| Compound | Symmetry | Case | Method | Remark | Top optical phonon [cm-1] |
|---|---|---|---|---|---|
| Ba1 Ni2 Si2 Sr1 | #99 | - | HSE06 | without LO-TO splitting | 355 |
| Al1 Co3 | #225 | - | optPBE-vdW | without LO-TO splitting | 339 |
| As1 In4 P3 | #156 | +2.4% uniaxial strain along [0001] | PBEsol | without LO-TO splitting | 315 |
| Ge2 La1 Ru2 | #139 | - | optB88-vdW | without LO-TO splitting | 270 |
| Pd3 Sn1 | #59 | - | PET-OMAD-S (machine-learned potential) | without LO-TO splitting | 209 |
| Pb1 Pt3 Si2 Ti3 | #44 | - | PET-OMat-S (machine-learned potential) | without LO-TO splitting | 341 |
| Al1 Mo3 Pd1 Ti3 | #146 | - | PBEsol | without LO-TO splitting | 333 |
| Bi1 In2 La1 O6 | #44 | - | PBEsol | without LO-TO splitting | 616 |
| La4 Sc1 | #166 | - | PET-MAD-S 1.6 (machine-learned potential) | without LO-TO splitting | 122 |
| Co2 Ge1 La1 Si1 | #107 | - | r2SCAN | without LO-TO splitting | 380 |
| Ge2 S1 Se3 Sn2 | #6 | +2% biaxial strain in the (001) plane | r²SCAN+rVV10 | without LO-TO splitting | 262 |
| H1 Na1 Te1 | #11 | - | HSE06 | without LO-TO splitting | 2075 |